Calculated properties

## tetragonal Nb4NiSi (niobium nickel silicide) in #124
r²SCAN results
mean onsite force constant of the niobium atoms: 168 N/m
mean onsite force constant of the nickel atoms: 190 N/m
mean onsite force constant of the silicon atoms: 215 N/m